Calculated properties

Formula & Space group & System & Method & Remark & Substitution energy E$_{sub}$ [eV] \\
\hline
AuLaS$_{2}$ & Pbcm & arsenic replacing sulfur (5-fold site), substitution level 1/16 & DFT-PBEsol & doubtful & 2.5 \\
A15 CoV$_{3}$ & - & rhodium replacing cobalt, substitution level 1/8 & PET-OMat-S (machine-learned potential) & - & -0.5 \\
SrAuSi & P-6m2 & Li substituting for Au, 1 in 8 & MS-B86bl & doubtful: it includes the strain energy of another functional's geometry & 1.5 \\
Y$_{3}$Si$_{2}$ & P4/mbm & lanthanum replacing yttrium (4-fold site), substitution level 1/18 & DFT (LDA) & doubtful: it includes the strain energy of another functional's geometry & 0.8 \\
Pt3SeS5 & - & Sb substituting for Pt (next to 6 S) in a sheet, 1 in 9 & DFT (r2SCAN) & - & 1.1 \\
In$_{2}$AuCa & Cmcm & strontium replacing calcium, substitution level 1/8 & DFT (r2SCAN) & - & 0.0 \\
TiS2 & I41/amd & Sc substituting for Ti, 1 in 8 & DFT (r2SCAN) & - & -0.3 \\
IrY$_{2}$Si$_{2}$ & C2/m & germanium replacing silicon (next to 1 Ir, 1 Si and 7 Y), substitution level 1/12 & DFT-PBEsol & - & -0.1 \\
TiS & P-6m2 & Mo substituting for Ti, 1 in 18 & DFT-PBEsol & - & 2.2 \\
TaS$_{2}$H & R3m & phosphorus replacing sulfur (site 1 of 2), substitution level 1/14 & HSE06+D3(BJ) & doubtful: it includes the strain energy of another functional's geometry & 2.7 \\
ordered In$_{0.25}$Ga$_{0.75}$Te & P6$_{3}$mc & tin replacing gallium (site 1 of 3), substitution level 1/18 & PET-OMAD-S+D3(BJ) (machine-learned potential) & - & 0.8 \\
Sc$_{7}$Si$_{2}$Te$_{2}$ & Imm2 & phosphorus replacing tellurium (7-fold site), substitution level 1/6 & OFR2 & doubtful: it includes the strain energy of another functional's geometry & -0.4 \\
monoclinic scandia & - & tin replacing scandium (site 3 of 3), substitution level 1/12 & hybrid DFT (HSE06) & - & 7.7 \\
ordered CdS$_{0.6}$Se$_{0.4}$ & C2 & silver replacing cadmium (site 1 of 3), substitution level 1/15 & MS1 & doubtful: it includes the strain energy of another functional's geometry & 2.1 \\
ZrS & P4/nmm & Pd substituting for Zr, 1 in 16 & DFT (r2SCAN) & doubtful: the cells may differ in a second way, such as a distortion that only some of them made, so their differences needn't come from the stated change & 1.2 \\
Sn$_{4}$Sr & C2/c & lead replacing tin (11-fold site), substitution level 1/24 & hybrid DFT (HSE06) & - & 0.0 \\
CaF2-type cobalt disilicide & - & palladium replacing silicon, substitution level 1/32 & hybrid DFT (HSE06) & doubtful & 1.6 \\
VNb$_{2}$ZrN$_{4}$ & Pmm2 & tungsten replacing niobium (site 1 of 2), substitution level 1/8 & DFT-PBEsol & - & 1.7 \\
HfGe$_{5}$N$_{8}$ & R$\bar{3}$m & phosphorus replacing nitrogen (next to 4 Ge), substitution level 1/16 & MACE-MPA-0+D3(BJ) (machine-learned potential) & - & 1.9 \\
ordered Sc$_{0.625}$Al$_{0.375}$N & P2/m & carbon replacing nitrogen (site 2 of 4), substitution level 1/16 & SOGGA & doubtful: it includes the strain energy of another functional's geometry & 4.3 \\
tungsten diarsenide (WAs$_{2}$) & C2/m & gallium replacing tungsten, substitution level 1/12 & DFT (LDA) & doubtful: it includes the strain energy of another functional's geometry & 1.7 \\
Cd3Hg3S2Te4 & Pm & Cl substituting for Te (site 2 of 4), 1 in 8 & vdW-DF3-opt2 & - & -0.6 \\
zircon lutetium orthovanadate & - & germanium replacing vanadium, substitution level 1/6 & DFT-PBEsol & - & 5.1 \\
AlLiRb$_{2}$H$_{6}$ & Fm$\bar{3}$m & barium replacing rubidium, substitution level 1/8 & DFT (r2SCAN) & - & -0.2 \\